* trigonal C₂Ga₂TaTi₃ [P3m1, no. 156]: PET-MAD-S 1.6 (machine-learned potential) lowest zone-centre optic mode frequency (negative when imaginary) 79.70 cm⁻¹
* HfTiNb8 [Cmmm]: PET-MAD-S 1.6 (machine-learned potential) lowest zone-centre optic mode frequency (negative when imaginary) 29.43 cm⁻¹
* orthorhombic InLiSSe [I2₁2₁2₁, no. 24], +1.5% strain applied along the [100] axis: PBEsol lowest zone-centre optic mode frequency (negative when imaginary) 70.95 cm⁻¹, orientationally averaged electronic relative permittivity εr,∞ 5.619, n_avg (long-wavelength limit, mean over directions) 2.370
* trigonal C₆NbTi₅ [P3̄m1, no. 164]: PET-OMAD-S (machine-learned potential) lowest zone-centre optic mode frequency (negative when imaginary) 110.3 cm⁻¹
* Ni2AuAg3 [P4/mmm]: EAM (force field) lowest zone-centre optic mode frequency (negative when imaginary) 57.74 cm⁻¹
* triclinic BrCl₅Cs₃Lu [P1, no. 1]: r2SCAN lowest zone-centre optic mode frequency (negative when imaginary) 29.80 cm⁻¹, orientationally averaged electronic relative permittivity εr,∞ 2.502, n_avg (long-wavelength limit, mean over directions) 1.582
* tetragonal CaGe₂IrRu [I4̄m2, no. 119]: r2SCAN lowest zone-centre optic mode frequency (negative when imaginary) 128.0 cm⁻¹
* Y4AgAl3 [Pmmm]: PET-OMAD-S (machine-learned potential) lowest zone-centre optic mode frequency (negative when imaginary) 21.98 cm⁻¹
* La6Cd3In [Pmm2]: PET-MAD-S 1.6 (machine-learned potential) lowest zone-centre optic mode frequency (negative when imaginary) 24.56 cm⁻¹
* tetragonal AuNi₅ [P4/mmm, no. 123]: PBEsol lowest zone-centre optic mode frequency (negative when imaginary) 78.78 cm⁻¹
* tetragonal Cu₂W₃ [I4/mmm, no. 139]: PET-OMat-S (machine-learned potential) lowest zone-centre optic mode frequency (negative when imaginary) 100.2 cm⁻¹
* tetragonal BaIrRhSn₂ [I4̄m2, no. 119]: PBEsol lowest zone-centre optic mode frequency (negative when imaginary) 80.15 cm⁻¹, basal-plane ρe-ph at room temperature 43.49 μΩ·cm, ρph(300 K) along c 17.24 μΩ·cm, total EPC strength λ 0.308, mean free path le of conduction electrons at room temperature 9.817 nm
* BaLu2Se4 [Fd-3m]: r2SCAN lowest zone-centre optic mode frequency (negative when imaginary) 45.07 cm⁻¹, orientationally averaged electronic relative permittivity εr,∞ 5.227, n_avg (long-wavelength limit, mean over directions) 2.286, optical anisotropy Δn (ne − no) 0.000
* chalcopyrite BCuSe₂, +1.5% (001) biaxial strain, out-of-plane dimension fixed: r2SCAN lowest zone-centre optic mode frequency (negative when imaginary) 76.20 cm⁻¹, orientationally averaged electronic relative permittivity εr,∞ 8.837, n_avg (long-wavelength limit, mean over directions) 2.973
* tetragonal AgFeSe₂ [I4̄2d, no. 122], same cell size and shape as AgFeS₂: PBEsol lowest zone-centre optic mode frequency (negative when imaginary) -54.44 cm⁻¹
* monoclinic Ge₂S₃Se [Pm, no. 6]: rVV10 lowest zone-centre optic mode frequency (negative when imaginary) 83.25 cm⁻¹